Compound; Case; Theory; Remark; Result
clean (110) facet of W; "reaction Ru(EtCp)2 → Ru(EtCp)* + EtCp* (Ru(EtCp)2 = bis(ethylcyclopentadienyl)ruthenium) at a full inhibitor layer of bis(dimethylamino)dimethylsilane (bound by SiMe2(NMe2)2 → SiC4H12N* + C2H6N*; 1.3 per nm²), 1.48 nm² slab cell, gas phase at 10 Pa"; transition-state theory on optB88-vdW//r2SCAN+rVV10; "not checked against measurements; from a constrained structure, not a true saddle; the inhibitors move aside, over an unknown barrier; with estimated vibrations"; "log10 of the net rate per site in s⁻¹, ignoring competing reactions (150 °C) -21.1; log10 of the net rate per site in s⁻¹, ignoring competing reactions (250 °C) -17.5; log10 of the net rate per site in s⁻¹, ignoring competing reactions (350 °C) -16.0"
SiH2Cl2 adsorbed on bare α-Al2O3(0001); coverage 0.73 per nm², reacted: split into SiH2 (on O) and 2 × Cl (on Al), 2 Si-Cl bonds opened; rev-vdW-DF2//r2SCAN+rVV10; "not checked against measurements; other products may be lower"; reactive adsorption energy from the gas (negative if exothermic) -2.89 eV
the reaction RhH(PF3)4* → RhH(PF3)3* + PF3* on Rh(111); -; harmonic transition-state theory on optB88-vdW//rev-vdW-DF2; "the same calculation in rev-vdW-DF2 missed its lab check on barriers; no saddle was found on the path"; "log10 of the backward rate constant in s⁻¹ (300 °C, per site at unit coverages) -9.9; log10 of the reaction probability per collision from the gas (300 °C) 0.0"
gas-phase reaction SbH3 + H2O → SbH2(OH) + H2; -; transition-state theory on CCSD(T)//PBE0-D3(BJ); "not checked against measurements; the barrier from the reactants' complex may be much higher"; "log10 of the rate per molecule in s⁻¹ under 100 Pa of the co-reactant (200 °C) -16.9; log10 of the rate per molecule in s⁻¹ under 100 Pa of the co-reactant (300 °C) -13.3; log10 of the rate per molecule in s⁻¹ under 100 Pa of the co-reactant (400 °C) -10.8"